DFT results

compound; symmetry; system; functional; volume [Å³ per atom]
SnTiSr2O6; I4/m; uniaxial strain ε = +3% along [110]; SevenNet-0 (machine-learned potential); 13